With GGA-PBEsol, we obtain for a (11-20) slab of Ti3HfC2As2 (P3m1, trigonal) (slab thickness = 4.8 Å) a surface energy per unit area of 2.3 J m⁻².

Calculations on WMoNbSe6 (Cm, monoclinic) with r²SCAN+D3(BJ) yield a calculated bandgap of 0.0 eV.

With SevenNet-0 (machine-learned potential), we obtain for In6NiMgSr2 (P-3m1, trigonal) a polycrystalline shear modulus in the Voigt-Reuss-Hill approximation of 11.44 GPa, a modulus of elasticity (Hill average) of 31.29 GPa, an elastic constant C11 of 61.08 GPa, an elastic constant C12 of 35.80 GPa, an elastic constant C13 of 30.52 GPa and an elastic constant C33 of 44.69 GPa.

With DFT-LDA, we obtain for Cu substituting for Co in V3Co (Pm-3n) (1 in 8) (remark: doubtful: it includes the strain energy of another functional's geometry) a substitution energy E_sub of 1.2 eV.

Calculations on a neutral yttrium-site vacancy (VY) in In5CuY (P4/mmm, tetragonal) (periodic cell with 28 atoms) with r²SCAN yield a near-Fermi-level density of states (DOS, window half-width ≈ 0.4 eV) of 0.431 states/eV per atom.

Calculations on Ga4AuRh3La2 (P-4m2, tetragonal) with r²SCAN yield a length of lattice vector a of 4.316 Å and a lattice parameter c of 10.35 Å.

With r²SCAN+rVV10, we obtain for a two-dimensional crystal of SbVS4 (C2/m, monoclinic) (1 ML) a work function Φ of 6.2 eV.

With r²SCAN+rVV10, we obtain for calcium on the gallium site (CaGa) in hexagonal GaTe (1 of 16 replaced) an average bond length at the dopant site (4 nearest neighbors) of 2.972 Å and a relative change in volume per atom of 0.832 %.

With GGA-PBEsol, we obtain for a (100) slab of Zr2Te (C2/m, monoclinic) (slab thickness = 22.8 Å) a surface energy per unit area of 0.9 J m⁻².

Calculations on iridium on the aluminum site (IrAl) in B2 AlCo (Pm-3m, cubic) (1 of 16 replaced) with mBEEF yield a near-Fermi-level density of states (DOS, window half-width ≈ 0.4 eV) of 0.592 states/eV per atom.

With GAM, we obtain for a (001) slab of InTiHf3 (Cmcm, orthorhombic) (slab thickness = 8.7 Å) a near-Fermi-level density of states (DOS, window half-width ≈ 0.2 eV) of 1.166 states/eV per atom.

With MACE-MPA-0 (machine-learned potential), we obtain for gallium on the niobium site (GaNb) (12-fold site) in Nb3B2 (P4/mbm, tetragonal) (1 of 18 replaced) a substitution energy E_sub of 0.7 eV.

With HISS, we obtain for neutral antisite gold on the aluminum sublattice (AuAl) in AlAu4ScMg2 (R-3m, rhombohedral) (periodic cell with 32 atoms) a near-Fermi-level density of states (DOS, window half-width ≈ 0.4 eV) of 0.320 states/eV per atom.

With r²SCAN, we obtain for Ti2HfZr3GeSi2 (Amm2, orthorhombic) an average nearest-neighbor distance around Hf (CN = 12) of 2.999 Å.

With HSE12+SOC, we obtain for a two-dimensional crystal of Pt3SnS4Se4 (Cm, monoclinic) (1 ML) a calculated bandgap of 2.0 eV.

With HSE, we obtain for the (010) surface of Rb2CaZn2Se4 (C2/m) (6.2 Å film) a calculated direct gap E_g,dir of 1.350 eV.